DFT results

compound & system & functional & mean bond length of Hf [Å] \\
\hline
Hf$_{0.5}$Zr$_{0.5}$O$_{2}$ with the monoclinic P21/c crystal structure & epitaxially strained to the (011) plane of the polar phase at +1% biaxial strain, in its own lowest-energy orientation, single Hf$_{16}$Zr$_{16}$O$_{64}$ SQS & r2SCAN+rVV10 & 2.119 \\